Compound	Space group	Case	Method	Remark	Result
beta-gallium sesquioxide (100)	-	thickness t = 17.9 Å	PBEsol+D3(BJ)	doubtful: it includes the strain energy of another functional's geometry	E_surf 0.92 J m⁻²
AlB2-type ScB2	P6/mmm	(11-20) surface, 10.9 Å film	PBE	doubtful	electronic DOS in a window of about ±0.2 eV centered on the Fermi energy 0.369 states/eV per atom